Computed values

unsaturated bond on a Ge atom bonded to three other Ge atoms, close to the interface of HfO2 on Ge(001), 0.4 Å deep in Ge, interface 1, top HfO2/Ge(001) interface by hybrid DFT (HSE06) (remark: one site in one model) -> net spin magnetic moment in charge state 0 1 μB, shortest bond length of the Ge atom, to Ge, charge state 0 2.457 Å, IAO atomic charge of Ge for the defect in charge state 0 0.10 e, largest Hirshfeld atomic magnetic moment, on Ge, in charge state 0 0.46 μB
interstitial H near the interface of amorphous HfO2 on amorphous InGa3Zn2O8, 3.3 Å into the amorphous InGa3Zn2O8 from interface 2, bonded to 1 O at charge +1, bonded to 1 O at charge -1 by hybrid DFT (HSE06) (remark: one site in one model; the H stays a proton, with its electrons on the stack's own atoms) -> net spin magnetic moment in charge state -1 0.00 μB, length of the shortest bond formed by the H atom, with O, charge state -1 0.972 Å, IAO atomic charge of H for the defect in charge state -1 0.37 e
O vacancy with added SH near the a-HfO2/a-In2O3 interface, 0.6 Å into the a-In2O3 from interface 1 by hybrid DFT (HSE06) (remark: one site in one model; the passivant doesn't stay bonded at the defect) -> net spin magnetic moment in charge state +1 0.00 μB
As-vacancy defect near the Al2O3–In0.5Ga0.5As(001) (cation-terminated) interface, 1.9 Å in from the Al2O3-covered, cation-terminated bottom (001) surface of In0.5Ga0.5As, interface 2, site coordinated to 2 Ga and 2 In by hybrid DFT (HSE06) (remark: one site in one model) -> net spin magnetic moment in charge state -1 0.00 μB, shortest Ga–In separation across the vacancy, charge state -1 2.70 Å
O vacancy near where SiO2 meets the (1-100) face of 4H-SiC, interface 2, depth 5.5 Å into a-SiO2, 2 silicon neighbors by hybrid DFT (HSE06) (remark: one site in one model) -> net spin magnetic moment in charge state +1 1 μB, shortest Si-Si distance across the vacancy in charge state +1 3.96 Å, largest Hirshfeld atomic magnetic moment, on Si, in charge state +1 0.61 μB
(NH2)_Se in free-standing monolayer 2H-WSe2 by hybrid DFT (HSE06) (remark: such sites, shapes and spins missed their lab check) -> total spin magnetization for charge state +1 0.0 μB, total spin magnetization for charge state 0 1 μB, total spin magnetization for charge state -1 0.0 μB
N_O with an additional F near the a-SiO2/a-InGaZnO4 interface, model 2, 1.5 Å into the a-InGaZnO4 from interface 1 by hybrid DFT (HSE06) (remark: one site in one model) -> net spin magnetic moment in charge state 0 0.00 μB
silicon vacancy close to the Si(001)/Si3N4 interface, 2.5 Å from interface 2 into the Si, bonded to 4 Si atoms by hybrid DFT (HSE06) (remark: one site in one model) -> net spin magnetic moment in charge state 0 0.00 μB, shortest Si-Si distance across the vacancy in charge state 0 2.51 Å
Si(001)/Si4O5N2 system, Si dangling bond (backed by three Si, a model of the Pb1 centre) with added SH near the interface, 1.1 Å on the silicon side of interface no. 2 by hybrid DFT (HSE06) (remark: one site in one model) -> net spin magnetic moment in charge state +1 1 μB, largest Hirshfeld atomic magnetic moment, on S, in charge state +1 0.24 μB
atomic Br (one atom) on free-standing graphene with a single-ring hexavacancy lined by 6 O atoms in place of its rim carbons, translocation transition state by rev-vdW-DF2 on r²SCAN+rVV10 geometries -> total magnetic moment 0.83 μB
interstitial H near the a-Al2O3/a-InGaZn4O7 interface, within amorphous InGaZn4O7, 3.9 Å off interface 2, attached to 1 O in charge state q = +1, to 1 In and 1 Zn in charge state q = -1 by hybrid DFT (HSE06) (remark: one site in one model; its depth differs with its charge) -> net spin magnetic moment in charge state -1 0.00 μB, length of the shortest bond formed by the H atom, with Zn, charge state -1 1.765 Å, IAO atomic charge of H for the defect in charge state -1 -0.32 e
an adatom of O on free-standing monolayer ZrNCl (β) by hybrid DFT (HSE06) (remark: the same atoms are lower as another defect; such sites, shapes and spins missed their lab check) -> total spin magnetization for charge state 0 0.0 μB, nearest-neighbour O–Cl distance in charge state 0 1.61 Å, h_O above the outer atomic plane (q = 0) 0.21 Å, net Bader charge of O in the 0 charge state -0.85 e, total spin magnetization for charge state -1 1 μB, nearest-neighbour O–Zr distance in charge state -1 1.96 Å